First-principles data

Formula & Symmetry & Theory & Remark & Magnetic moment per atom [μB/atom] \\
\hline
triclinic uranium tungsten oxide UWO₆ & P1 & r²SCAN+U & - & 0.0 \\
trigonal intermetallic Re₆RuOs & P3̄m1 & r2SCAN & - & 0.0 \\
orthorhombic strontium cyanamide (SrCN₂) & Pnnm & r²SCANh & - & 0.0 \\
cubic indium germanate & - & r2SCAN & - & 0.0 \\
ErNiZnSi2 & Cmmm & r2SCAN & 4f moments left out & 0.0 \\
Mn2Al2HfON4 & R-3m & r2SCAN & - & 0.0 \\
RuSeS & P213 & HSE06 & - & 0.0 \\
Rb4TeO5 & P-1 & r2SCAN & - & 0.0 \\
monoclinic W₂HCl₅ & Cm & r²SCAN+U+rVV10 & - & 0.0 \\
rhombohedral intermetallic LuSn₄ & R3̄m & r2SCAN & - & 0.0 \\
tetragonal strontium titanium nitride SrTiN₂ & P4/nmm & HSE06 & - & 0.0 \\
cubic zirconium(IV) nitride (Zr₃N₄) & Fd3̄m & r²SCANh & - & 0.0 \\